DFT results

crystal; space group; method; result
In3LiP2Se2; P-4m2; DFT-r2SCAN; "theoretical density 4.564 g/cm³; nearest-neighbor distance averaged over all atoms 2.549 Å; lattice parameter a 4.174 Å; unit-cell parameter c 11.93 Å; avg. NN distance at the Li site (4 neighbors) 2.541 Å"
CsRbK2S2; P4mm; DFT-r2SCAN; "theoretical density 2.853 g/cm³; nearest-neighbor distance averaged over all atoms 3.208 Å; lattice parameter a 5.064 Å; unit-cell parameter c 8.185 Å; avg. NN distance at the K site (4 neighbors) 3.144 Å"